Computed values

Formula  Functional  Remark  Relative energy vs. the Cc polymorph [meV per atom]
tetragonal rutile SnO2  PBEsol+D3(BJ)  doubtful: it includes the strain energy of another functional's geometry  -538.8